MACE-MPA-0 (machine-learned potential) run on TiAlBrCl5 (P1) finished: elastic Debye temperature = 325.1 K
HISS run on Zn₃V₂O₈ (R3̄m, #166) finished: elastic Debye temperature = 500.7 K
PBEsol run on NbIr₅ (P2/m, #10) finished: elastic Debye temperature = 446.1 K
PBEsol run on BaLaTe2 (R-3m) finished: elastic Debye temperature = 196.2 K
rigid-ion Morse (force field) run on Ba₂SnO₄ (Ama2, #40) (remark: doubtful: it relaxed to a cell whose proportions differ from the given one's by over 8%) finished: elastic Debye temperature = 216.9 K
PBEsol run on LaYFe₂CGe₂ (Cm, #8) finished: elastic Debye temperature = 388.4 K
r²SCAN run on Cs₂AsPS₆ (Imm2, #44) finished: elastic Debye temperature = 135.3 K
PBEsol run on Cr2Ta2C3 (C2/m) finished: elastic Debye temperature = 589.8 K
PBEsol run on ScGa2AlN4 (Pm) finished: elastic Debye temperature = 595.5 K
SevenNet-0 (machine-learned potential) run on Sc₃Al₅Ir₄Co₂Ni₂ (Pm, #6) finished: elastic Debye temperature = 274.9 K
r²SCAN run on MgCdHgZnS4 (I-4) finished: elastic Debye temperature = 247.4 K
SevenNet-0 (machine-learned potential) run on Ba₂Cu₃O₅ (Cmmm, #65) finished: elastic Debye temperature = 353.9 K